First-principles data

formula, symmetry, method, remark, result
Sc4CAs2, I4/mmm, PET-OMat-S (machine-learned potential), without LO-TO splitting, highest-frequency Γ mode without LO–TO splitting 608 cm-1
Li2TlGaSe4, "I-42m, no. 121", SCAN, -, computed energy band gap 1.0 eV